Calculations on Y3PdAl3Si2 (P-62m) with PET-OMat-S (machine-learned potential) yield a softest optical mode frequency at q = 0 (negative if unstable) of 116.2 cm⁻¹.

With HSE06, we obtain for TiAl3-type VPt3 (+1% biaxial strain parallel to (100)) a softest optical mode frequency at q = 0 (negative if unstable) of 79.37 cm⁻¹.